First-principles data

Q: What does RPBE give for Ba2HfZrTe6 [P-3m1] (remark: doubtful: it includes the strain energy of another functional's geometry)?
A: The formation energy per atom is -1.15 eV per atom.

Q: What does DFT-PBEsol give for ordered In0.4Al0.6P [Imm2]?
A: The longest P bond length in the first coordination shell is 2.541 Å.

Task: estimate the LAK result for Sn2HfZrO6 [P4/mmm].
Answer: computed energy gap 2.33 eV

Task: estimate the DFT-PBEsol result for ZnSiN2 [P3m1] (+1% uniaxial strain along [0001]) (remark: without LO-TO splitting).
Answer: top zone-centre optical mode 992 cm^-1